Relaxed structures from a DFT study of randomly placed Rh atoms on Ni sites in NiAl (Pm-3m); 11.8 per 100 lattice sites, or 24% of the Ni sites

They can include metastable forms, forms that only their symmetry keeps from distorting, and reference structures, such as a clean host or a free molecule. Many lattices were held, and may come from another functional. Learned potentials proposed many of the starting structures, and made any amorphous part.

A periodic cell (106 Al, 81 Ni and 25 Rh atoms), relaxed in PBEsol with the lattice free:
212
Lattice="0.0045 -11.5405 5.7976 2.8995 -5.7732 -11.5989 14.4999 2.8816 2.9029" pbc="T T T"
Al 4.39 -7.176 -10.172
Rh 2.924 -8.654 -8.732
Ni 5.803 -8.658 -8.728
Ni 2.884 -5.769 -8.696
Ni 5.829 -5.773 -8.699
Ni 8.724 -5.776 -8.739
Ni 11.572 -5.771 -8.698
Al 4.382 -13.016 -7.282
Al 4.404 -10.138 -7.302
Al 7.258 -10.11 -7.282
Al 4.375 -7.211 -7.297
Al 7.308 -7.225 -7.313
Al 10.129 -7.226 -7.273
Al 12.995 -7.178 -7.261
Al 7.29 -4.352 -7.304
Al 10.157 -4.366 -7.267
Al 13.006 -4.372 -7.262
Al 4.369 -4.337 -7.278
Al 15.939 -4.327 -7.298
Ni 2.924 -17.288 -5.784
Ni 2.918 -14.409 -5.772
Ni 5.81 -14.422 -5.798
Ni 8.715 -11.564 -5.811
Rh 11.584 -11.553 -5.81
Rh 2.928 -11.537 -5.786
Ni 5.812 -11.516 -5.801
Ni 2.918 -8.686 -5.807
Rh 5.81 -8.662 -5.802
Ni 11.578 -8.659 -5.824
Rh 14.497 -8.658 -5.825
Ni 8.689 -8.649 -5.821
Rh 2.901 -5.788 -5.79
Rh 5.826 -5.784 -5.782
Ni 8.685 -5.775 -5.785
Ni 11.54 -5.806 -5.81
Ni 14.499 -5.797 -5.813
Ni 2.915 -2.874 -5.801
Rh 5.819 -2.883 -5.772
Rh 8.733 -2.893 -5.791
Ni 11.574 -2.904 -5.783
Rh 14.452 -2.905 -5.8
Al 4.383 -15.875 -4.359
Al 7.273 -10.1 -4.354
Al 16.002 -10.116 -4.359
Al 10.143 -10.042 -4.363
Al 10.133 -7.232 -4.351
Al 12.98 -7.229 -4.363
Al 15.963 -7.231 -4.363
Al 12.961 -4.382 -4.363
Al 15.953 -4.363 -4.37
Al 7.235 -15.885 -4.33
Al 4.419 -12.974 -4.334
Al 7.216 -12.981 -4.346
Al 10.175 -13.016 -4.321
Al 13.026 -13.048 -4.322
Al 4.369 -10.102 -4.279
Al 12.997 -10.053 -4.32
Al 4.359 -7.271 -4.284
Al 7.307 -7.234 -4.292
Al 7.291 -4.355 -4.26
Al 10.17 -4.376 -4.308
Al 1.392 -4.278 -4.34
Al 4.376 -4.316 -4.301
Al 10.187 -1.416 -4.313
Al 12.989 -1.402 -4.337
Al 15.924 -1.408 -4.342
Ni 11.598 -14.453 -2.884
Rh 2.905 -14.42 -2.887
Ni 5.801 -14.419 -2.875
Ni 8.711 -14.413 -2.898
Ni 14.485 -14.422 -2.859
Ni 2.913 -11.545 -2.894
Ni 5.842 -11.52 -2.869
Rh 8.728 -11.53 -2.897
Ni 11.588 -11.519 -2.906
Rh 14.477 -11.519 -2.89
Ni 5.836 -8.683 -2.883
Ni 8.71 -8.672 -2.858
Ni 11.569 -8.643 -2.874
Ni 14.498 -8.642 -2.917
Rh 2.877 -5.78 -2.87
Ni 5.805 -5.803 -2.872
Ni 8.726 -5.817 -2.87
Ni 11.593 -5.821 -2.888
Rh 14.489 -5.817 -2.891
Rh 2.871 -2.86 -2.89
Ni 8.741 -2.888 -2.904
Ni 11.617 -2.895 -2.86
Rh 14.482 -2.902 -2.892
Ni 5.796 -2.847 -2.876
Ni 2.903 -8.663 -2.846
Al 7.253 -12.962 -1.454
Al 15.964 -13.001 -1.466
Al 1.447 -10.117 -1.456
Al 7.29 -4.357 -1.472
Al 10.135 -4.366 -1.462
Al 7.324 -1.422 -1.456
Al 10.125 -1.421 -1.487
Al 13.06 -1.399 -1.454
Al 10.21 -12.982 -1.437
Al 12.987 -12.979 -1.44
Al 4.363 -12.924 -1.439
Al 4.361 -10.105 -1.437
Al 7.252 -10.083 -1.406
Al 10.183 -10.075 -1.411
Al 13.017 -10.064 -1.417
Al 15.92 -10.064 -1.412
Al 1.412 -7.259 -1.427
Al 4.38 -7.255 -1.413
Al 13.014 -7.253 -1.413
Al 7.257 -7.234 -1.431
Al 10.153 -7.225 -1.423
Al 15.957 -7.234 -1.383
Al 4.37 -4.353 -1.422
Al 13.013 -4.38 -1.419
Al 15.942 -4.4 -1.394
Al 1.4 -4.32 -1.403
Al 1.432 -1.39 -1.416
Al 4.323 -1.393 -1.42
Ni 2.876 -11.524 -0.019
Ni 5.814 -11.549 0.024
Ni 8.739 -11.545 -0.003
Ni 11.604 -11.52 0.024
Ni 14.483 -11.538 -0.017
Ni 2.883 -8.675 -0.005
Ni 5.802 -8.679 0.003
Ni 8.724 -8.662 0.003
Ni 14.468 -8.655 0.03
Ni 11.594 -8.647 0.03
Ni 2.884 -5.808 -0.035
Ni 5.829 -5.773 -0.003
Ni 8.704 -5.796 -0.006
Ni 11.583 -5.778 0.025
Ni 14.48 -5.82 0.011
Ni 2.911 -2.87 -0.009
Rh 5.83 -2.867 -0.021
Ni 8.713 -2.894 -0.023
Rh 11.593 -2.883 0.011
Ni 14.489 -2.904 -0.008
Ni 2.886 0.023 0.012
Ni 5.815 0.012 -0.013
Ni 8.731 0.042 0
Rh 11.611 0.046 0.007
Ni 14.498 0.063 0.034
Al 1.422 -12.947 1.413
Al 4.324 -12.94 1.431
Al 1.442 -10.108 1.439
Al 4.32 -10.08 1.417
Al 7.284 -10.076 1.42
Al 10.162 -10.092 1.447
Al 4.324 -7.256 1.404
Al 7.271 -7.256 1.411
Al 1.442 -7.234 1.432
Al 1.485 -4.362 1.4
Al 10.102 -4.379 1.447
Al 4.312 -4.339 1.419
Al 7.301 -4.337 1.432
Al 7.284 -1.416 1.449
Al 7.304 -12.956 1.48
Al 13.05 -10.093 1.453
Al 15.921 -10.071 1.468
Al 10.149 -7.216 1.453
Al 13.041 -7.219 1.46
Al 13.082 -4.387 1.452
Al 4.343 -1.417 1.452
Al 10.091 -1.411 1.458
Al 13.114 -1.407 1.468
Al 7.272 1.425 1.465
Al 10.128 1.473 1.483
Al 13.073 1.491 1.494
Ni 2.912 -5.798 2.84
Ni 5.808 -2.907 2.841
Ni 2.891 -11.539 2.89
Rh 5.807 -11.504 2.902
Ni 8.712 -11.507 2.886
Ni 11.592 -11.498 2.919
Ni 14.486 -11.536 2.88
Ni 2.872 -8.68 2.863
Ni 5.789 -8.664 2.892
Ni 8.723 -8.666 2.863
Ni 11.615 -8.653 2.871
Ni 14.495 -8.647 2.893
Ni 0.026 -5.771 2.891
Rh 5.797 -5.804 2.874
Ni 8.67 -5.801 2.889
Ni 11.6 -5.785 2.91
Ni 14.522 -5.809 2.885
Ni 8.705 -2.872 2.884
Rh 11.601 -2.894 2.886
Ni 14.488 -2.912 2.89
Ni 11.581 0.005 2.884
Ni 14.53 0.027 2.921
Al 4.289 -10.087 4.345
Al 7.308 -10.087 4.341
Al 10.142 -10.056 4.328
Al 13.08 -10.054 4.329
Al 7.268 -7.255 4.308
Al 10.151 -7.262 4.301
Al 4.292 -7.224 4.333
Al 13.077 -7.246 4.325
Al 13.117 -4.368 4.326
Al 7.236 -4.288 4.324
Al 10.101 -4.342 4.296
Al 13.076 -1.427 4.305
Al 1.45 -10.083 4.355
Rh 5.799 -8.67 5.802
Ni 8.689 -8.65 5.797
Ni 11.604 -8.653 5.808
Ni 14.527 -8.648 5.794
Rh 11.604 -5.806 5.795
Ni 14.498 -5.799 5.79
Al 13.098 -7.251 7.267

A periodic cell (106 Al, 81 Ni and 25 Rh atoms), relaxed in PBEsol with the lattice free:
212
Lattice="-2.8983 5.7833 -11.5563 2.8987 -11.5749 -5.7825 -14.4918 -2.8931 -0.0006" pbc="T T T"
Al -13.048 -7.27 -15.958
Al -10.09 -7.258 -15.935
Al -7.294 -7.28 -15.899
Al -4.334 -7.249 -15.926
Al -1.487 -4.372 -15.911
Al -7.264 -4.314 -15.91
Al -4.324 -4.305 -15.877
Rh -11.576 -8.703 -14.456
Ni -8.707 -8.724 -14.46
Rh -14.499 -5.813 -14.458
Ni 0.007 -5.796 -14.46
Rh -11.552 -5.81 -14.445
Ni -8.694 -5.78 -14.441
Rh -5.828 -5.798 -14.441
Ni -2.927 -5.809 -14.449
Ni -14.487 -2.907 -14.434
Rh -11.574 -2.89 -14.414
Rh -8.681 -2.878 -14.408
Ni -5.809 -2.905 -14.407
Ni -2.899 -2.926 -14.425
Al -13.062 -10.15 -12.981
Al -10.118 -10.171 -12.987
Al -13.034 -7.3 -12.969
Al -10.085 -7.263 -12.963
Al -7.279 -7.277 -12.988
Al -4.364 -7.252 -12.965
Al -1.431 -7.211 -12.987
Al -1.506 -4.411 -13.005
Al -13.017 -4.342 -12.974
Al -4.34 -4.343 -12.969
Al -4.35 -1.461 -12.988
Al -15.987 -1.414 -13.036
Al -13.048 -1.38 -13.003
Al -7.202 -1.423 -12.951
Al -1.521 -1.449 -13.015
Al -4.327 1.421 -12.982
Al -10.11 -4.366 -12.916
Al -7.24 -4.351 -12.931
Al -10.127 -1.395 -12.938
Al -7.222 1.403 -12.945
Ni -11.557 -8.722 -11.566
Ni -8.692 -8.706 -11.56
Ni -5.827 -8.701 -11.556
Ni -2.885 -8.682 -11.57
Ni -0.001 -8.657 -11.551
Rh -14.514 -5.817 -11.559
Ni -5.808 -5.825 -11.568
Ni -0.008 -5.798 -11.552
Rh -14.515 -2.868 -11.579
Ni -14.529 -0.004 -11.592
Ni -2.903 0.022 -11.567
Ni -14.485 2.849 -11.556
Ni -8.695 2.893 -11.562
Ni -5.764 2.884 -11.555
Ni -2.91 2.901 -11.577
Ni -11.576 -5.835 -11.548
Ni -8.677 -5.811 -11.512
Ni -2.928 -5.84 -11.548
Ni -8.67 -2.886 -11.544
Ni -5.771 -2.886 -11.54
Ni -2.917 -2.912 -11.543
Ni -11.597 -2.846 -11.539
Ni -11.586 0.02 -11.549
Ni -8.672 0.011 -11.527
Ni -5.772 0 -11.541
Ni -11.603 2.848 -11.547
Al -13.046 -10.117 -10.135
Al -10.108 -10.133 -10.129
Al -7.294 -10.111 -10.115
Al -4.332 -10.063 -10.096
Al -12.989 -7.301 -10.119
Al -10.135 -7.261 -10.11
Al -7.251 -7.257 -10.122
Al -4.363 -7.258 -10.122
Al -1.454 -7.246 -10.119
Al -10.114 -4.366 -10.143
Al -4.382 -4.389 -10.139
Al -1.493 -4.427 -10.136
Al -13.012 -4.342 -10.14
Al -7.228 -4.347 -10.12
Al -13.067 -1.373 -10.126
Al -10.102 -1.406 -10.142
Al -7.222 -1.434 -10.112
Al -4.362 -1.416 -10.13
Al -1.502 -1.401 -10.118
Al -15.974 1.428 -10.146
Al -13.038 1.407 -10.139
Al -10.134 1.447 -10.112
Al -7.25 1.436 -10.134
Al -4.315 1.438 -10.133
Al -1.489 1.494 -10.097
Al -4.33 4.374 -10.142
Rh -5.815 -11.561 -8.659
Ni -11.565 -8.729 -8.674
Ni -8.684 -8.688 -8.679
Ni -5.826 -8.691 -8.676
Ni -2.889 -8.653 -8.686
Ni 0.023 -8.675 -8.691
Ni -11.604 -5.787 -8.699
Ni -8.666 -5.801 -8.689
Ni -5.805 -5.825 -8.706
Ni -2.932 -5.809 -8.672
Ni -0.002 -5.807 -8.701
Ni -14.501 -2.851 -8.7
Rh -11.59 -2.862 -8.712
Ni -8.677 -2.896 -8.734
Ni -5.77 -2.886 -8.699
Rh -2.918 -2.909 -8.672
Rh -0.014 -2.907 -8.693
Ni -14.529 0.036 -8.664
Ni -11.584 -0.003 -8.692
Ni -8.68 0.019 -8.67
Ni -5.788 0.028 -8.662
Ni -2.906 0.007 -8.669
Ni -8.695 2.903 -8.692
Rh -5.778 2.905 -8.681
Ni -2.914 2.92 -8.663
Rh -11.582 -11.58 -8.643
Ni -8.694 -11.586 -8.627
Al -1.43 -10.093 -7.266
Al -13.041 -7.282 -7.274
Al -10.128 -7.252 -7.295
Al -7.228 -7.254 -7.259
Al -4.381 -7.265 -7.265
Al -1.425 -7.262 -7.266
Al -13.073 -4.303 -7.26
Al -10.1 -4.336 -7.296
Al -7.213 -4.313 -7.279
Al -7.234 -1.485 -7.283
Al -10.11 -1.43 -7.274
Al -10.165 1.463 -7.26
Al -10.116 -13.046 -7.189
Al -10.088 -10.131 -7.208
Al -7.268 -10.096 -7.195
Al -4.347 -10.062 -7.239
Al 1.417 -10.132 -7.202
Al 1.4 -7.239 -7.228
Al -4.404 -4.356 -7.238
Al -1.451 -4.4 -7.24
Al -13.091 -1.392 -7.237
Al -4.346 -1.443 -7.224
Al -1.476 -1.373 -7.212
Al -7.269 1.477 -7.247
Al -4.296 1.466 -7.223
Al -1.456 1.471 -7.226
Ni -11.618 -11.561 -5.768
Ni -8.654 -11.588 -5.773
Ni -5.782 -11.57 -5.82
Ni -0.021 -11.553 -5.789
Ni 2.885 -11.565 -5.791
Rh -2.903 -11.548 -5.795
Rh -11.605 -8.686 -5.762
Ni -5.8 -8.659 -5.773
Ni -2.881 -8.675 -5.796
Ni -0.023 -8.678 -5.786
Ni -8.696 -8.647 -5.768
Rh -11.592 -5.78 -5.782
Rh -8.677 -5.773 -5.801
Ni -5.807 -5.792 -5.809
Rh -2.904 -5.83 -5.793
Ni -0.013 -5.806 -5.769
Ni -14.501 -2.862 -5.783
Rh -11.592 -2.882 -5.794
Ni -8.698 -2.899 -5.805
Ni -5.794 -2.883 -5.784
Ni -2.872 -2.917 -5.786
Rh -0.009 -2.891 -5.783
Ni -14.493 0.001 -5.758
Ni -11.563 -0.028 -5.796
Rh -8.698 -0.003 -5.791
Rh -5.794 0.016 -5.772
Ni -2.917 0.037 -5.78
Al -10.121 -10.14 -4.364
Al -7.212 -10.134 -4.385
Al -4.362 -4.37 -4.361
Al -4.317 -1.428 -4.354
Al -1.468 1.444 -4.351
Al -1.438 -7.274 -4.296
Al -13.076 -7.25 -4.267
Al -10.149 -7.212 -4.286
Al -7.211 -7.202 -4.34
Al -4.341 -7.24 -4.323
Al 1.387 -7.249 -4.324
Al -1.432 -4.381 -4.31
Al -13.077 -4.299 -4.276
Al -10.119 -4.317 -4.272
Al -7.235 -4.342 -4.338
Al -10.154 -1.476 -4.296
Al -7.253 -1.488 -4.333
Al -13.037 -1.439 -4.322
Al -1.456 -1.381 -4.339
Al -4.325 1.482 -4.307
Ni -11.631 -5.76 -2.885
Ni -8.666 -5.788 -2.883
Ni -5.775 -5.785 -2.857
Ni -2.895 -5.797 -2.89
Ni -0.02 -5.81 -2.868
Ni -14.506 -2.853 -2.861
Ni -11.594 -2.895 -2.88
Rh -5.782 -2.916 -2.875
Rh -2.885 -2.894 -2.884
Ni -0.045 -2.861 -2.9
Ni -5.804 0.001 -2.879
Ni -2.894 0.009 -2.886
Ni -8.665 -2.909 -2.85
Al -7.253 -4.369 -1.405
Al -13.063 -4.323 -1.446
Al -10.15 -4.349 -1.446
Al -10.158 -1.491 -1.415
Al -7.27 -1.475 -1.415
Al -4.319 -1.424 -1.426
Al -1.436 -1.408 -1.423

A periodic cell (106 Al, 81 Ni and 25 Rh atoms), relaxed in PBEsol with the lattice free:
212
Lattice="0.0034 -5.7829 11.5491 -8.7171 8.6842 5.7768 -11.6165 -8.6758 -2.8914" pbc="T T T"
Al -10.11 -7.277 -1.451
Al -13.053 -7.271 -1.412
Ni -11.588 -8.69 0.003
Rh -11.595 -5.759 -0.005
Ni -8.707 -5.756 0.002
Ni -14.497 -5.74 -0.032
Ni -8.71 -2.871 -0.007
Ni -5.826 -2.891 0.004
Al -10.114 -7.268 1.402
Al -13.098 -7.227 1.397
Al -15.945 -4.299 1.416
Al -13.105 -4.277 1.443
Al -10.14 -4.266 1.439
Al -7.249 -4.318 1.423
Al -13.048 -1.462 1.417
Al -4.398 -4.333 1.472
Al -10.185 -1.47 1.481
Al -7.272 -1.495 1.495
Al -4.365 -1.514 1.491
Al -1.418 -1.477 1.474
Al -4.371 1.478 1.512
Rh -11.616 -8.702 2.893
Ni -8.719 -8.667 2.89
Ni -14.52 -5.771 2.873
Rh -11.629 -5.772 2.891
Rh -8.704 -5.783 2.894
Ni -5.853 -5.769 2.911
Ni -17.401 -2.899 2.89
Ni -14.536 -2.866 2.876
Ni -11.633 -2.889 2.914
Ni -8.702 -2.909 2.91
Ni -5.824 -2.926 2.906
Ni -2.911 -2.925 2.884
Ni -17.399 -0.025 2.899
Rh -14.539 -0.005 2.867
Ni -11.647 -0.004 2.902
Ni -8.724 0.007 2.868
Ni -5.801 -0.024 2.883
Ni -2.907 -0.033 2.886
Rh -8.731 2.932 2.885
Ni -5.836 2.946 2.907
Al -4.358 -4.352 4.337
Al -13.131 -4.325 4.342
Al -7.285 -1.477 4.308
Al -4.354 -1.51 4.293
Al -1.437 -1.502 4.292
Al -18.864 -1.44 4.331
Al -13.09 -1.439 4.339
Al -10.148 -1.417 4.313
Al -10.157 1.391 4.346
Al -7.275 1.437 4.299
Al -16.003 1.487 4.342
Al -4.33 1.483 4.263
Al -13.132 4.385 4.326
Al -7.263 4.407 4.337
Al -13.055 -10.17 4.372
Al -10.127 -10.141 4.355
Al -13.093 -7.207 4.389
Al -10.146 -7.247 4.388
Al -7.234 -7.247 4.358
Al -15.944 -4.306 4.357
Al -10.148 -4.312 4.358
Al -7.242 -4.321 4.372
Al -15.99 -1.472 4.35
Al -13.111 1.442 4.353
Al -10.157 4.417 4.353
Ni -8.661 -0.012 5.743
Rh -5.784 -0.003 5.743
Ni -11.572 -11.588 5.798
Ni -14.519 -8.683 5.756
Ni -11.6 -8.68 5.764
Ni -8.702 -8.673 5.781
Ni -14.539 -5.772 5.819
Ni -11.623 -5.758 5.766
Ni -8.706 -5.787 5.775
Ni -5.799 -5.775 5.803
Ni -17.405 -2.87 5.779
Ni -14.522 -2.882 5.803
Rh -11.627 -2.866 5.786
Ni -8.736 -2.887 5.792
Ni -5.805 -2.871 5.766
Ni -2.9 -2.886 5.777
Ni -17.398 -0.019 5.763
Ni -14.57 0.001 5.752
Ni -11.652 0.008 5.792
Rh -2.898 -0.02 5.761
Ni -14.541 2.924 5.76
Rh -11.622 2.912 5.783
Ni -8.704 2.916 5.783
Rh -5.799 2.914 5.772
Ni -11.633 5.79 5.806
Ni -8.703 5.817 5.793
Al -13.056 -10.081 7.171
Al -10.126 -10.102 7.188
Al -16 -7.255 7.183
Al -13.053 -7.254 7.189
Al -10.161 -7.222 7.208
Al -7.276 -7.243 7.187
Al -4.337 -7.249 7.181
Al -10.173 -4.384 7.229
Al -15.997 -4.309 7.206
Al -13.076 -4.335 7.238
Al -7.263 -4.332 7.173
Al -4.331 -4.316 7.192
Al -1.482 -4.298 7.227
Al -18.841 -1.458 7.199
Al -4.357 -1.488 7.248
Al -15.971 -1.432 7.234
Al -13.142 -1.429 7.23
Al -10.143 -1.399 7.192
Al -7.259 -1.445 7.207
Al -15.96 1.44 7.197
Al -10.136 1.429 7.185
Al -7.266 1.422 7.226
Al -13.146 1.468 7.22
Al -10.161 4.392 7.225
Al -7.243 4.404 7.222
Al -4.336 1.47 7.271
Ni -14.537 -8.67 8.644
Ni -11.595 -8.682 8.62
Ni -8.711 -8.662 8.635
Ni -5.826 -8.666 8.632
Ni -17.427 -5.79 8.641
Ni -11.639 -5.815 8.635
Ni -5.827 -2.895 8.643
Ni -5.811 -0.023 8.639
Ni -11.622 2.9 8.637
Rh -11.595 -11.556 8.66
Ni -8.723 -11.553 8.669
Rh -14.55 -5.809 8.674
Ni -8.699 -5.774 8.659
Rh -5.794 -5.785 8.65
Ni -2.905 -5.806 8.666
Ni -20.313 -2.876 8.67
Ni -17.414 -2.86 8.66
Ni -14.539 -2.911 8.683
Ni -11.607 -2.862 8.655
Rh -8.723 -2.873 8.675
Ni -2.916 -2.874 8.678
Ni -14.531 0.023 8.672
Rh -11.632 0.022 8.657
Ni -8.719 0.001 8.691
Rh -8.697 2.9 8.658
Ni -5.812 2.919 8.652
Ni -8.695 5.786 8.66
Al -10.108 -10.067 10.095
Al -7.261 -10.115 10.09
Al -13.069 -10.033 10.11
Al -16.004 -7.25 10.122
Al -7.276 -7.287 10.076
Al -4.339 -7.304 10.084
Al -13.042 -7.25 10.113
Al -10.177 -7.249 10.06
Al -13.022 -4.355 10.099
Al -18.825 -4.291 10.111
Al -16.029 -4.349 10.107
Al -10.221 -4.343 10.103
Al -7.25 -4.294 10.123
Al -4.351 -4.302 10.077
Al -1.45 -4.34 10.076
Al -15.994 -1.409 10.082
Al -13.091 -1.441 10.094
Al -7.234 -1.425 10.135
Al -4.379 -1.422 10.079
Al -7.211 1.412 10.096
Al -13.109 1.494 10.124
Al -10.189 1.453 10.128
Al -10.201 4.384 10.105
Al -7.208 4.395 10.105
Al -10.177 -1.434 10.157
Ni -14.525 -8.638 11.547
Ni -17.459 -5.802 11.55
Ni -14.532 -5.788 11.54
Ni -11.569 -5.831 11.534
Ni -17.398 -2.87 11.547
Rh -14.541 -2.9 11.543
Ni -14.533 -0.012 11.548
Ni -11.65 0.016 11.515
Ni -8.701 0.024 11.542
Ni -5.791 -0.007 11.539
Ni -11.605 2.919 11.547
Rh -8.691 2.924 11.545
Ni -11.596 -8.667 11.551
Rh -8.705 -5.797 11.551
Rh -5.804 -5.801 11.575
Rh -2.913 -5.811 11.574
Ni -11.656 -2.871 11.558
Ni -8.721 -2.886 11.553
Ni -5.765 -2.875 11.57
Rh -2.899 -2.86 11.556
Al -10.175 -1.392 12.937
Al -16.002 -7.243 12.963
Al -13.048 -4.373 12.955
Al -10.198 -4.353 12.97
Al -18.822 -4.344 13.003
Al -16.033 -4.339 12.993
Al -7.237 -4.304 13.016
Al -15.997 -1.422 13.015
Al -13.09 -1.398 12.984
Al -7.238 -1.414 12.963
Al -4.373 -1.402 13.02
Al -10.208 1.417 12.976
Al -7.217 1.411 12.98
Ni -14.524 -2.889 14.417
Rh -11.63 -2.87 14.435
Ni -11.628 -0.01 14.414
Ni -8.701 0.017 14.419
Ni -5.811 0.01 14.443
Rh -8.715 2.873 14.427
Al -10.169 1.403 15.885
Al -7.235 1.433 15.915
Ni -8.718 2.89 17.313
